Q: What does r²SCAN give for MgTi2O4 in Cmcm?
A: The density is 4.478 g/cm³, the mean distance to the nearest neighbour is 2.026 Å, the lattice constant a is 2.879 Å, the lattice constant b is 9.563 Å, the lattice constant c is 9.915 Å and the mean distance from Mg to its 6 nearest neighbours is 2.154 Å.
In experiments on MgTi2O4 (spinel, Fd-3m), the density is 4.05 g/cm³ (pycnometry).

Q: What does PBEsol give for a neutral missing antimony atom (VSb) (next to 4 Ga) in ordered Ga0.4Al0.6Sb in I-4m2, no. 119 (relative to the pure elements, supercell of 30 atoms)?
A: The defect formation energy is 2.81 eV.

Q: What does r²SCAN give for substitutional zinc on the magnesium site (ZnMg) in MgPtO3 in R3c, no. 161 (site fraction 1/8)?
A: The onset of strong absorption (10 per μm) is 2.151 eV, the reflectance at 589 nm is 33.64 %, the refractive index at 589 nm is 3.712, the refractive index at 193 nm is 1.227 and the extinction coefficient at 193 nm is 1.245.

Q: What does PET-OMAD-S (machine-learned potential) give for CaLaPd4Ga2 in P-6m2, no. 187?
A: The bulk modulus is 74 GPa.

Task: estimate the r2SCAN+SOC result for substitutional arsenic on the selenium site (AsSe) in BaAg2SiSe2Te2 in C2, no. 5 (site fraction 1/8).
Answer: calculated widest gap near the Fermi level 0.780 eV and calculated gap between filled and empty levels 0.000 eV

Task: estimate the r2SCAN+D3(BJ) result for substitutional bismuth on the tin site (BiSn) (site 1 of 3) in ordered Sn0.375Ge0.625 in Pmm2, no. 25 (site fraction 1/12).
Answer: density of states within about 0.4 eV of the Fermi level 0.169 states/eV per atom

Q: What does r²SCAN give for a neutral interstitial carbon atom (C(i)) in NiCu6Zn in P4/mmm, no. 123 (32 atoms/cell)?
A: The density of states within about 0.4 eV of the Fermi level is 0.326 states/eV per atom.

Q: What does LDA give for Fe3Pt2Pd2Ni3 in P4mm (remark: doubtful: it includes the strain energy of another functional's geometry)?
A: The energy of formation is 0.00 eV/atom.

Task: estimate the r²SCAN result for a (100)-oriented surface of Y2Pd2Au in P4/mbm, no. 127 (slab thickness = 14.8 Å).
Answer: surface energy 1.23 J/m2

Q: What does WC give for a (100)-oriented surface of KRh2P2 in I4/mmm, no. 139 (slab thickness = 5.8 Å)?
A: The calculated band gap is 0.00 eV.

Task: estimate the MS1 result for a neutral missing antimony atom (VSb) (site 2 of 3) in GaBPSb in Cm, no. 8 (24 atoms/cell).
Answer: density of states within about 0.4 eV of the Fermi level 0.150 states/eV per atom

Q: What does PBEsol give for Eu2Ca4Sn5Pb3 in C2?
A: The volume is 30.6 Å³/atom.

Q: What does r2SCAN+D3(BJ) give for the (100) surface of SrAu2Zn2 in I4/mmm (8.4 Å film)?
A: The work function is 3.67 eV.

Q: What does r²SCAN give for a (101)-oriented surface of HfCuGe2 in P4/nmm, no. 129 (slab thickness = 6.9 Å)?
A: The mean distance to the nearest neighbour is 2.537 Å, the distance between the film's outermost nuclei is 6.421 Å and the shortest distance between two atoms is 2.350 Å.

Task: estimate the HSE06 result for CaPtGa5 in P4/mmm, no. 123.
Answer: density of states within about 0.4 eV of the Fermi level 0.252 states/eV per atom

Task: estimate the r2SCANh result for In3AlP2As2 in Fmm2, no. 42.
Answer: calculated band gap 1.60 eV